[DFT-PBEsol] trigonal Ga6N5As (P3m1): density of states within about 0.4 eV of the Fermi level = 0.119 states/eV per atom
[DFT (r2SCAN)] monoclinic ordered W0.125Mo0.875N (P2/m), under uniaxial strain of +2% in the [100] direction: density of states within about 0.4 eV of the Fermi level = 0.389 states/eV per atom
[WC] CoAl3 (P42/mnm), on the lattice of CoGa3: density of states within about 0.4 eV of the Fermi level = 0.350 states/eV per atom
[DFT-PBE] monoclinic ScRh6C2S2 (Pm), biaxial ε_∥ = +3%, (100) plane: density of states within about 0.4 eV of the Fermi level = 0.649 states/eV per atom, energy relative to the unstrained cell = 10.35 meV/atom, mean in-plane stress, positive in tension = 3.582 GPa
[DFT-PBEsol] tetragonal BaSr2Ge3O9 (P4/mmm), (110) in-plane biaxial strain of +4.5%, no out-of-plane cell relaxation: density of states within about 0.4 eV of the Fermi level = 0.232 states/eV per atom, energy relative to the unstrained cell = 52.62 meV/atom, mean in-plane stress, positive in tension = 14.95 GPa
[DFT (LDA)] orthorhombic Co3Pt3Al2 (Fmmm), AFM, alternating (001) planes: density of states within about 0.4 eV of the Fermi level = 1.263 states/eV per atom, largest spin moment on one atom = 1.021 μB
[DFT (r2SCAN)] Ru7B3 (P63mc), +1% biaxial strain in the (10-10) plane: density of states within about 0.4 eV of the Fermi level = 0.841 states/eV per atom, energy relative to the unstrained cell = 3.447 meV/atom, mean in-plane stress, positive in tension = 4.802 GPa
[DFT-PBEsol] MoW2S9 (Cmmm), at 2 GPa: density of states within about 0.4 eV of the Fermi level = 0.585 states/eV per atom